When FeCoB in #46 is calculated with PBE, the density of states within about 0.2 eV of the Fermi energy is 0.711 states/eV per atom, the degree of spin polarisation around E_F is -22.63 % and the largest local magnetic moment (spin contribution) is 1.957 Bohr magnetons.

When KYHf2O6 in #123 is calculated with r2SCAN, the V/N is 13.3 Å^3/atom.

We ran PBEsol on Cs3BrI2 in #12 (+3% (010) biaxial strain) and found that its V/N is 45.1 Å^3/atom.

When TiVO4 in #119 (relaxed from the Imm2 structure) is calculated with PBEsol, the net magnetization is 0.16 Bohr magnetons per atom.

When ordered Mg0.25Zn0.75O in #6 is calculated with LDA+U, the V/N is 11.5 Å^3/atom.

When Ta6CN5 in #10 (at 6 GPa) is calculated with PBEsol, the longest N–neighbour distance in the first coordination sphere is 2.212 Å and the relative change in volume ΔV/V_0 is -1.658 %.

We ran PBE on Pb2ZrNbO6 in P4/mmm (+3% uniaxial strain along [001]) and found that its V/N is 14.4 Å^3/atom.

When NbW2TaSi5 in #8 is calculated with PET-OMat-S (machine-learned potential), the bulk modulus B is 190 GPa.

When Mo3Co2C in #213 is calculated with PBE, the length of lattice vector a is 6.687 Å.

We ran SevenNet-0 (machine-learned potential) on ordered Sn0.5Si0.5O2 in #3 and found that its Hill shear modulus is 15.64 GPa, its VRH Young's modulus is 37.98 GPa, its Poisson's ratio (Voigt–Reuss–Hill average) is 0.214, its longitudinal sound velocity v_l (polycrystalline) is 3.432 km/s, its transverse wave speed c_T in a polycrystalline solid is 2.070 km/s and its Debye temperature (elastic) is 270.5 K.

We ran LAK on Ti2CO in #166 ((11-20)-plane biaxial strain: +2%, cell clamped out of plane) and found that its density of states within about 0.2 eV of the Fermi energy is 0.414 states/eV per atom.

As measured, unstrained TiO2 (phase not stated) has a refractive index of 2.586. As measured, unstrained TiO2 (rutile, P42/mnm) has an electronic permittivity of 7.37 (weighted mean over directions). We ran PBEsol on titanium dioxide in #227 (-0.75% (110) biaxial strain) and found that its mean electronic dielectric constant ε_∞ is 3.223 and its directionally averaged long-wavelength refractive index is 1.795.

We ran PBEsol on PtAg4 in #71 and found that its V/N is 16.2 Å^3/atom.

When scandium aluminate in #148 (ordered, space group R3, 64% unlike pairs) is calculated with SevenNet-0 (machine-learned potential), the enthalpy of formation is -3.27 eV atom⁻¹.

When Mg2HgIn2Si in #6 is calculated with r2SCAN, the density of states within about 0.4 eV of the Fermi energy is 0.327 states/eV per atom.

When Zn2SnGeN4 in #7 is calculated with PBE (remark: without LO-TO splitting), the highest-frequency Γ mode without LO–TO splitting is 686 1/cm.

When MnNiF4 in P4/nbm is calculated with PBEsol, the V/N is 11.0 Å^3/atom.

We ran PBE on beta-pyrochlore CsOs2O6 (+3% (001) biaxial strain) and found that its V/N is 15.4 Å^3/atom.

When LiCuO in #63 is calculated with PBEsol, the relative energy vs. the Cmme polymorph is -40.37 meV/atom.

We ran rSCAN on Ho2O2S in P-3m1 and found that its net magnetization is 1.60 Bohr magnetons per atom.

We ran PBE on Sr3Zr2TiO9 in #65 and found that its hole effective mass m_h* harmonically averaged over directions is 1.412 mₑ.

We ran optB88-vdW on hcp lithium (+3.6% (11-20) biaxial strain) (remark: without LO-TO splitting) and found that its highest-frequency Γ mode without LO–TO splitting is 287 1/cm.

When ZrN in P63/mmc (on the lattice of NbN) is calculated with LDA (VWN), the density of states within about 0.2 eV of the Fermi energy is 0.332 states/eV per atom and the mean Fermi velocity ⟨v_F⟩ is 6.235 10⁵ m/s.

When TiRuNiSi2 in #119 is calculated with PBE, the mass density is 6.213 g/cm³, the ⟨d_NN⟩ is 2.419 Å, the length of lattice vector a is 3.769 Å, the cell parameter along the c axis is 9.929 Å and the avg. NN distance at the Ti site (16 neighbors) is 3.008 Å.